First-principles data

| Compound | Symmetry | Case | Method | Result |
|---|---|---|---|---|
| ordered BaHf0.75Ti0.25O3(100) slab | Amm2 | terminated by BaO over TiO2 and, on the other side, terminated by HfO2 over BaO, HfO2, BaO and HfO2 | r2SCAN | average surface energy 1.16 J/m2; occupied surface-state energy relative to the VBM 0.80 eV; mean tensile surface stress τ (in-plane average) 2.0 N/m |
| Tm3Al2(100) slab | P42/mnm | terminated by 2 Tm over 2 Al and, on the other side, terminated by 2 Al over Tm | r2SCAN | average surface energy 1.28 J/m2; mean tensile surface stress τ (in-plane average) 0.8 N/m |